1. Mg2PtSi (P63/mmc): PBEsol with spin–orbit coupling TCR at 300 K 0.37 % per K, electrical resistivity at 77 K 2.2 uOhm cm, 300 K resistivity of a 8 nm line along the most conductive of the three axes 22 uOhm cm, electronic mean free path λ at T = 300 K weighted by contribution to the current 14 nm, Drude scattering time τ at 300 K 18 fs, Wiedemann–Franz electronic thermal conductivity at 300 K 49 W m⁻¹ K⁻¹